Fe2Ir6Zn [P42/mnm] was studied in r2SCAN, where its dNN(Fe–Ir) equals 2.64 angstrom, its nearest-neighbour Ir–Ir distance equals 2.65 angstrom and its dNN(Ir–Zn) equals 2.70 angstrom.

Within r2SCAN, tetragonal In2Au2PdMg5 [P4/mbm, no. 127] is found to have a dNN(Mg–Au) of 2.71 angstrom, a dNN(Mg–Pd) of 2.72 angstrom and a dNN(Au–In) of 2.91 angstrom.

Cs2HgZrSe4 [Fddd] was studied in r²SCAN+rVV10, where its dNN(Zr–Se) equals 2.54 angstrom, its dNN(Hg–Se) equals 2.68 angstrom and its dNN(Cs–Se) equals 3.72 angstrom.

K4CuPu3O12 [Im-3m] was studied in r2SCAN, where its dNN(Pu–O) equals 1.91 angstrom, its dNN(Cu–O) equals 2.29 angstrom and its dNN(K–O) equals 2.97 angstrom.

Within r2SCAN, Hf6MnSi2 [P-62m] is found to have a dNN(Hf–Mn) of 2.60 angstrom and a dNN(Hf–Si) of 2.79 angstrom.

monoclinic AgYSrSe3 [P2_1/m, no. 11] was studied in r²SCAN+rVV10, where its dNN(Ag–Se) equals 2.64 angstrom, its dNN(Y–Se) equals 2.86 angstrom and its dNN(Sr–Se) equals 3.12 angstrom.

Within r2SCAN, orthorhombic Zr2Ge [Pnma, no. 62] is found to have a dNN(Zr–Ge) of 2.75 angstrom.

Within r²SCAN+rVV10, trigonal Ta4NiS8 [P-3m1, no. 164] is found to have a dNN(Ni–S) of 2.37 angstrom and a dNN(Ta–S) of 2.46 angstrom.

orthorhombic SnMnAg2Se4 [Pmn2_1, no. 31] was studied in r²SCAN+rVV10, where its dNN(Mn–Se) equals 2.50 angstrom, its dNN(Sn–Se) equals 2.54 angstrom and its dNN(Ag–Se) equals 2.60 angstrom.

orthorhombic OsBr2Cl2 [Cmmm, no. 65] was studied in r²SCAN+rVV10, where its dNN(Os–Cl) equals 2.27 angstrom and its dNN(Os–Br) equals 2.52 angstrom.

trigonal Al2Co2Si [P-3m1, no. 164] was studied in r2SCAN, where its dNN(Co–Si) equals 2.33 angstrom and its dNN(Co–Al) equals 2.42 angstrom.

Within r²SCAN+rVV10, trigonal C8H5F3N2 [P3_2, no. 145] is found to have a dNN(H–N) of 1.03 angstrom, a dNN(C–H) of 1.08 angstrom, a dNN(C–N) of 1.33 angstrom, a dNN(C–F) of 1.34 angstrom and a nearest-neighbour C–C distance of 1.38 angstrom.

Within r2SCAN, tetragonal Au3RhY4 [P4/mmm, no. 123] is found to have a dNN(Y–Rh) of 3.00 angstrom and a dNN(Y–Au) of 3.09 angstrom.

tetragonal Zn4Au [I4/m, no. 87] was studied in r2SCAN, where its nearest-neighbour Zn–Zn distance equals 2.69 angstrom and its dNN(Au–Zn) equals 2.76 angstrom.

Within r²SCAN+U, monoclinic NiAcF6 [C2/m, no. 12] is found to have a dNN(Ni–F) of 1.78 angstrom and a dNN(Ac–F) of 2.61 angstrom.

CaCu5-type Fe5Y [P6/mmm, no. 191] was studied in r2SCAN, where its nearest-neighbour Fe–Fe distance equals 2.46 angstrom and its dNN(Y–Fe) equals 2.97 angstrom.

monoclinic MoHfSb4 [Cm, no. 8] was studied in r2SCAN, where its dNN(Mo–Sb) equals 2.80 angstrom, its nearest-neighbour Sb–Sb distance equals 2.83 angstrom and its dNN(Hf–Sb) equals 2.94 angstrom.

Within r2SCAN, Cu4MnS4 [I-42m] is found to have a dNN(Cu–S) of 2.29 angstrom and a dNN(Mn–S) of 2.30 angstrom.

orthorhombic ZnAgSr [Imm2, no. 44] was studied in r2SCAN, where its dNN(Ag–Zn) equals 2.71 angstrom, its dNN(Sr–Zn) equals 3.24 angstrom and its dNN(Sr–Ag) equals 3.27 angstrom.

Tl2UNpS6 [P21/c] was studied in r²SCAN+rVV10, where its dNN(U–S) equals 2.54 angstrom, its dNN(Np–S) equals 2.66 angstrom and its dNN(Tl–S) equals 3.15 angstrom.

Within r2SCAN, monoclinic Zr5ScC6 [C2/m, no. 12] is found to have a dNN(Zr–C) of 2.34 angstrom and a dNN(Sc–C) of 2.37 angstrom.

Within r2SCAN, La2Ni4CuSb3 [P-4m2] is found to have a dNN(Ni–Cu) of 2.48 angstrom, a dNN(Ni–Sb) of 2.48 angstrom and a dNN(La–Ni) of 3.30 angstrom.

Within r2SCAN, hexagonal Al3PdCa3Si2 [P-62m, no. 189] is found to have a dNN(Al–Si) of 2.69 angstrom, a dNN(Pd–Al) of 2.73 angstrom and a dNN(Ca–Pd) of 2.92 angstrom.

Within r²SCAN+rVV10, orthorhombic Pd5Ba2Sb4 [Fmmm, no. 69] is found to have a dNN(Pd–Sb) of 2.63 angstrom and a dNN(Ba–Sb) of 3.60 angstrom.

Within r²SCAN+rVV10, monoclinic RbCsGeOS2 [C2/m, no. 12] is found to have a dNN(Ge–O) of 1.84 angstrom, a dNN(Ge–S) of 2.15 angstrom, a dNN(Rb–S) of 3.24 angstrom and a dNN(Cs–O) of 3.25 angstrom.

orthorhombic IrY2Sb [Amm2, no. 38] was studied in r2SCAN, where its dNN(Y–Ir) equals 2.82 angstrom and its dNN(Ir–Sb) equals 2.87 angstrom.

pyrochlore Ti2La2O7 was studied in r2SCAN, where its dNN(Ti–O) equals 1.99 angstrom and its dNN(La–O) equals 2.26 angstrom.

Within r2SCAN, tetragonal Rh4TaHf5 [P4/mmm, no. 123] is found to have a dNN(Hf–Rh) of 2.78 angstrom and a dNN(Hf–Ta) of 2.94 angstrom.

tetragonal CuPdLaP2 [I-4m2, no. 119] was studied in r2SCAN, where its nearest-neighbour P–P distance equals 2.32 angstrom, its dNN(Cu–P) equals 2.46 angstrom, its dNN(Pd–P) equals 2.46 angstrom and its dNN(La–P) equals 3.16 angstrom.

Within r2SCAN, monoclinic HfNpU2N4 [P2/m, no. 10] is found to have a dNN(Hf–N) of 2.26 angstrom, a dNN(U–N) of 2.38 angstrom and a dNN(Np–N) of 2.44 angstrom.

monoclinic Pd17La7P12 [C2/m, no. 12] was studied in r2SCAN, where its dNN(Pd–P) equals 2.34 angstrom and its dNN(La–P) equals 3.03 angstrom.

Within r2SCAN, trigonal Cu2CeKP2 [P-3m1, no. 164] is found to have a dNN(Cu–P) of 2.34 angstrom, a dNN(Ce–P) of 3.01 angstrom and a dNN(K–Cu) of 3.39 angstrom.